Calculated properties

| compound | symmetry | functional | result |
|---|---|---|---|
| Bi2PdRuZr2 | I-42d | DFT (r2SCAN) | field gradient Vzz (Zr) -3.56 ×10²¹ V/m²; field gradient's asymmetry (Zr) 0.87; quadrupole coupling size (Zr) 15.1 MHz; highest NQR line (Zr) 4.09 MHz; field gradient Vzz (Ru) 0.56 ×10²¹ V/m²; field gradient's asymmetry (Ru) 0.00 |
| Mg6Rh2Ag | P-3m1 | DFT (r2SCAN) | field gradient Vzz (Rh) -1.17 ×10²¹ V/m²; field gradient's asymmetry (Rh) 0.00; field gradient Vzz (Ag) 0.96 ×10²¹ V/m²; field gradient's asymmetry (Ag) 0.00 |
| Pd8Fe2Cr | C2/m | DFT (r2SCAN) | field gradient Vzz (Cr) 1.05 ×10²¹ V/m²; field gradient's asymmetry (Cr) 0.84; quadrupole coupling size (Cr) 3.79 MHz; highest NQR line (Cr) 2.11 MHz; field gradient Vzz (Fe) -1.67 ×10²¹ V/m²; field gradient's asymmetry (Fe) 0.30 |
| GdScB2O6 | R-3 | DFT (r2SCAN) | field gradient Vzz (Gd) -10.2 ×10²¹ V/m²; field gradient's asymmetry (Gd) 0.00; quadrupole coupling size (Gd) 313 MHz; highest NQR line (Gd) 156 MHz; field gradient Vzz (Sc) -1.56 ×10²¹ V/m²; field gradient's asymmetry (Sc) 0.00 |